Calculations on Mg3BN3 in P6_3/m with r²SCAN yield a B 2p orbital occupancy per atom of 1.3, a centroid of the occupied B 2p PDOS (E_VBM = 0) of -4.21 eV, a N 2p orbital occupancy per atom of 4.7 and a centroid of the occupied N 2p PDOS (E_VBM = 0) of -2.35 eV. With r2SCAN + SOC, we obtain for NaNb13O33 in C2/m a valence-band spin splitting of 0.00 meV, a valence-band spin-splitting coefficient α of 0.00 eV Å, a conduction-band spin splitting of 0.00 meV and a spin-splitting parameter α of the conduction band of 0.00 eV Å. Calculations on Tl4MoF7 in C2/m with r2SCAN+U yield an average Bader volume per Tl atom of 30.9 Å3, an average Bader volume per Mo atom of 12.9 Å3 and an average Bader volume per F atom of 15.7 Å3. Calculations on CrPHS in R3m with r2SCAN+rVV10 yield a Cr 3d orbital occupancy per atom of 5.3, a centroid of the occupied Cr 3d PDOS (E_VBM = 0) of -2.37 eV, a P 3p orbital occupancy per atom of 3.4, a centroid of the occupied P 3p PDOS (E_VBM = 0) of -4.22 eV, a H 1s orbital occupancy per atom of 0.9 and a centroid of the occupied H 1s PDOS (E_VBM = 0) of -6.60 eV. Calculations on EuZnAsH in P3m1 with r²SCAN yield an ab-plane hole mass of 0.74 m_0 and a hole effective mass along the c axis of 1.9 m_0. Calculations on ScZrGe2 in P2/c with r²SCAN yield a closest Ge–Ge contact distance of 2.67 Å, a nearest-neighbour Sc–Ge distance of 2.76 Å and a nearest-neighbour Zr–Ge distance of 2.76 Å. With r²SCAN, we obtain for Co3CdN in Pm-3m a wavelength of the reflectance dip of 470 nm and a reflectance at the dip of 33 %. Calculations on Bi2SbTe3 in P-3m1 with r2SCAN+rVV10 yield a mean atomic volume of 34.0 A^3/atom.